DFT results

Within r2SCAN+rVV10, monoclinic Mn2GeCl6 (C2/m, No. 12) is found to have an average distance from the Cl site to its 3 nearest neighbors of 2.579 Å.